Calculated properties

| Formula | Symmetry | Method | Mixing energy relative to SbSeI and SbSI in the Pnma structure [meV atom⁻¹] |
|---|---|---|---|
| Sb<sub>4</sub>Se<sub>3</sub>SI<sub>4</sub> | Pm | PBE+D3 | 1.775 |
| Sb4SeS3I4 | Pm | PBE+D3 | 1.747 |